Compound & Space group & Case & Functional & Remark & Result \\
\hline
Na2Ga2O2SSe & Pm & +1% biaxial strain in the (001) plane & DFT (PBEsol) & - & calculated energy gap 2.30 eV \\
rhombohedral Pd$_3$Se$_2$ & R32 & - & HSE03 & - & density of states within about 0.2 eV of the Fermi energy 0.323 states/eV per atom \\
In5GaAs3Bi3 & P3m1 & - & BEEF-vdW & doubtful: it includes the strain energy of another functional's geometry & formation energy -0.03 eV/atom \\
monoclinic K$_2$ThSnS$_4$ & P2/m & - & r2SCAN meta-GGA & - & ⟨d⟩ from the K site to its 6 NNs 3.238 Å \\
rhombohedral LuAgSSe & R-3m & - & r²SCAN+D4 & - & calculated minimum direct band gap 1.976 eV \\
tetragonal Ba$_2$Ca$_2$BiTe$_2$Br & I4/mmm & - & AM05 & doubtful & CBM effective mass 0.35 m₀ \\
tetragonal MgCdHg$_2$Se$_4$ & I-42m & - & r2SCAN meta-GGA & - & formation energy -0.68 eV/atom \\
monoclinic PdZn$_5$ & P2/m & - & HSE06 hybrid DFT & - & cell volume per atom 14.4 Å³ per atom \\
rhombohedral Cu$_2$MoBr$_6$ & R-3 & under biaxial strain of -1.2% in the (0001) plane & HSE06+D3(BJ) & - & cell volume per atom 24.1 Å³ per atom \\
monoclinic In$_5$GaAlAsSb$_6$ & Cm & - & DFT (PBEsol) & - & Hill-averaged shear modulus G$_H$ 23.46 GPa; Young's modulus (Voigt–Reuss–Hill average) 60.24 GPa; maximum zone-centre vibrational frequency of the computational cell 302.1 cm^-1; excess enthalpy over a mechanical mixture of Imm2 Ga$_6$AlAsSb$_6$ and Imm2 In$_6$AlAsSb$_6$ 2.265 meV/atom; ν (Hill average) 0.284; Vickers hardness (empirical model) 3.542 GPa \\
triclinic CsGeSe$_3$ & P-1 & fixed CsSnSe$_3$ cell & r2SCAN meta-GGA & - & wavenumber of the lowest-lying optical phonon at the Brillouin zone centre (negative if imaginary) 28.52 cm^-1; average ε$_∞$ 5.240; direction-averaged n(0) 2.289 \\
tetragonal LiCu$_2$BiS$_4$ & I-42m & under biaxial strain of +0.75% in the (001) plane & PET-MAD-S 1.6 (machine-learned potential) & - & wavenumber of the lowest-lying optical phonon at the Brillouin zone centre (negative if imaginary) 74.89 cm^-1 \\
orthorhombic MgZn$_3$S$_3$Te & Pmn2$_1$ & - & r2SCAN meta-GGA & - & calculated energy gap 2.72 eV \\
tetragonal Al$_2$PSb & P-4m2 & - & r2SCAN meta-GGA & - & a-axis length 4.111 Å; unit-cell edge length c 5.838 Å; density ρ 3.478 g/cc; average nearest-neighbour interatomic distance 2.477 Å; distance from phosphorus to the closest atom in its first coordination shell 2.429 Å; first-shell P bond distance (max.) 2.429 Å \\
MgCd2Te3 & Cmc21 & -1.5% uniaxial strain along [001] & TM & - & strain energy per atom 1.194 meV/atom; applied uniaxial stress (σ > 0 for tension) -0.686 GPa \\
ZnCdHg2SeTe3 & Pmm2 & - & r2SCAN meta-GGA & - & calculated energy gap 0.17 eV \\